{"formula": "YCu", "case": "(110) film, about 7 Å thick, with gadolinium in place of the outermost yttrium", "xc": "DFT-PBE", "mean distance to the nearest neighbour [Å]": 2.933, "height between the outermost atoms [Å]": 5.011, "distance from a replaced site to the nearest atom of the rest of the film [Å]": 3.021}
{"formula": "Ni₃Sn₂Sb₂", "sg": "C2/m", "case": "(001) slab, film 5.1 angstroms in thickness", "xc": "DFT-PBEsol", "mean distance to the nearest neighbour [Å]": 2.520, "distance between the film's outermost nuclei [Å]": 3.022, "shortest distance between two atoms [Å]": 2.494}
{"formula": "MnP-type iridium monosilicide", "sg": "Pnma", "case": "(100) slab, film 13.9 angstroms in thickness", "xc": "DFT-PBE", "mean distance to the nearest neighbour [Å]": 2.399, "distance between the film's outermost nuclei [Å]": 12.82, "shortest distance between two atoms [Å]": 2.362}
{"formula": "GaP", "case": "(110) film, about 10 Å thick, with As for the outermost P", "xc": "DFT-PBEsol", "mean distance to the nearest neighbour [Å]": 2.348, "height between the outermost atoms [Å]": 8.388, "distance from a replaced site to the nearest atom of the rest of the film [Å]": 2.392}